Simulation summary

rhombohedral VBiAl2O6 in #146 / PET-OMat-S (machine-learned potential) / bulk modulus K: 164 GPa